Calculated properties

r2SCAN-D4 geometry with tabulated atomic radii predicts that ATS-structured GaPO4 with germanium substitution and a compensating proton has a limiting pore diameter of 5.9 Å.